With r2SCAN+rVV10, we obtain for the Cu(111)/w-Ga0.67Sc0.33N(0001)/Cu(111) capacitor in short circuit (8 cation planes thick, ordered alloy with zigzag chains of the rarer cation, fcc Cu strained to fit the film, abrupt single-domain model, at the interface the polarization points away from) (remark: not checked against measurements) an areal density of contacts from the film's Sc to the electrode's Cu of 15.3 per nm², a shortest length of contacts from the film's Sc to the electrode's Cu of 2.72 Å and a mean length of contacts from the film's Sc to the electrode's Cu of 3.12 Å.